{"formula": "BaPd3P2", "sg": "C2/m", "xc": "r²SCAN", "L* (CIELAB colour)": 72, "CIELAB a*": 5, "b* value": 5, "C*": 6}
{"formula": "Pt3NdB", "sg": "P4mm", "xc": "r²SCAN", "L* (CIELAB colour)": 82, "CIELAB a*": 3, "b* value": 3, "C*": 4}
{"formula": "Ni3Sr3Si7", "sg": "Amm2", "xc": "r²SCAN", "L* (CIELAB colour)": 72, "CIELAB a*": 4, "b* value": 0.00, "C*": 4}
{"formula": "Li4Pd2TlGe", "sg": "P-4m2", "xc": "r²SCAN", "L* (CIELAB colour)": 90, "CIELAB a*": -4, "b* value": 28, "C*": 28}
{"formula": "Ga3ZnCu", "sg": "C2/m", "xc": "r²SCAN", "L* (CIELAB colour)": 91, "CIELAB a*": 0.00, "b* value": -2, "C*": 2}
{"formula": "Zn16Y2Si", "sg": "R3m", "xc": "r²SCAN", "L* (CIELAB colour)": 84, "CIELAB a*": -1, "b* value": -4, "C*": 4}
{"formula": "ZnTi2", "sg": "Cmcm", "xc": "r²SCAN", "L* (CIELAB colour)": 80, "CIELAB a*": -1, "b* value": -2, "C*": 2}
{"formula": "CoMnW", "sg": "Imma", "xc": "r²SCAN", "L* (CIELAB colour)": 81, "CIELAB a*": -1, "b* value": 0.00, "C*": 1}
{"formula": "ordered Hf2Ge0.5Si0.5", "sg": "I422", "xc": "r²SCAN", "L* (CIELAB colour)": 74, "CIELAB a*": 0.00, "b* value": 2, "C*": 2}
{"formula": "Rh3CuB2", "sg": "Ibam", "xc": "r²SCAN", "L* (CIELAB colour)": 77, "CIELAB a*": 2, "b* value": 6, "C*": 6}
{"formula": "Zr2CSe", "sg": "R3m", "xc": "r²SCAN", "L* (CIELAB colour)": 69, "CIELAB a*": 1, "b* value": 7, "C*": 7}
{"formula": "RhNiCo2", "sg": "I-4m2", "xc": "r²SCAN", "L* (CIELAB colour)": 85, "CIELAB a*": 0.00, "b* value": -1, "C*": 1}
{"formula": "TaTiP", "sg": "Pnma", "xc": "r²SCAN", "L* (CIELAB colour)": 79, "CIELAB a*": 0.00, "b* value": 3, "C*": 3}
{"formula": "LaNiRhSnSb", "sg": "P4/nmm", "xc": "r²SCAN", "L* (CIELAB colour)": 76, "CIELAB a*": 1, "b* value": 6, "C*": 6}
{"formula": "Ca2BiSb2", "sg": "P4/mbm", "xc": "r2SCAN+rVV10", "L* (CIELAB colour)": 77, "CIELAB a*": -4, "b* value": 1, "C*": 4}
{"formula": "CuAsBr", "sg": "R-3m", "xc": "r2SCAN+rVV10", "L* (CIELAB colour)": 60, "CIELAB a*": 0.00, "b* value": 0.00, "C*": 0.00}
{"formula": "CrTaSi4", "sg": "C2/m", "xc": "r²SCAN", "L* (CIELAB colour)": 76, "CIELAB a*": -3, "b* value": 2, "C*": 3}
{"formula": "Fe2VTa3", "sg": "P4/mmm", "xc": "r²SCAN", "L* (CIELAB colour)": 81, "CIELAB a*": 0.00, "b* value": 5, "C*": 5}
{"formula": "Ag4Sb3Se8", "sg": "R-3m", "xc": "r2SCAN+rVV10", "L* (CIELAB colour)": 67, "CIELAB a*": 0.00, "b* value": -6, "C*": 6}
{"formula": "AuCa2SrBa", "sg": "P4/mmm", "xc": "r²SCAN", "L* (CIELAB colour)": 82, "CIELAB a*": 5, "b* value": 4, "C*": 7}
{"formula": "SnGa12In3", "sg": "P4/mmm", "xc": "r²SCAN", "L* (CIELAB colour)": 96, "CIELAB a*": 0.00, "b* value": 0.00, "C*": 0.00}
{"formula": "Ga2RuLa2", "sg": "C2/m", "xc": "r²SCAN", "L* (CIELAB colour)": 79, "CIELAB a*": -2, "b* value": 1, "C*": 2}
{"formula": "Ag6MgSb", "sg": "P4/mmm", "xc": "r²SCAN", "L* (CIELAB colour)": 85, "CIELAB a*": 2, "b* value": 3, "C*": 4}
{"formula": "PdLaSb", "sg": "P6_3mc", "xc": "r2SCAN+rVV10", "L* (CIELAB colour)": 74, "CIELAB a*": 6, "b* value": 8, "C*": 10}
{"formula": "Ga2AgLa", "sg": "Cmcm", "xc": "r²SCAN", "L* (CIELAB colour)": 81, "CIELAB a*": -2, "b* value": 5, "C*": 5}
{"formula": "RhLaAs", "sg": "P-6m2", "xc": "r²SCAN", "L* (CIELAB colour)": 78, "CIELAB a*": -4, "b* value": 21, "C*": 22}
{"formula": "In2Cs3Cl7", "sg": "I4/mmm", "xc": "r2SCAN+rVV10", "L* (CIELAB colour)": 21, "CIELAB a*": -2, "b* value": -13, "C*": 13}
{"formula": "SnTiSe3", "sg": "P2_1/m", "xc": "r2SCAN+rVV10", "L* (CIELAB colour)": 65, "CIELAB a*": 0.00, "b* value": -5, "C*": 5}
{"formula": "ZnIrNiCa2", "sg": "Imm2", "xc": "r²SCAN", "L* (CIELAB colour)": 74, "CIELAB a*": 2, "b* value": 1, "C*": 2}
{"formula": "AlCuV2", "sg": "P2_1/m", "xc": "r²SCAN", "L* (CIELAB colour)": 79, "CIELAB a*": -1, "b* value": -2, "C*": 2}
{"formula": "AuAgLaSi2", "sg": "I-4m2", "xc": "r²SCAN", "L* (CIELAB colour)": 75, "CIELAB a*": -1, "b* value": -2, "C*": 2}
{"formula": "PdHf3N", "sg": "Cmcm", "xc": "r²SCAN", "L* (CIELAB colour)": 78, "CIELAB a*": -1, "b* value": 5, "C*": 5}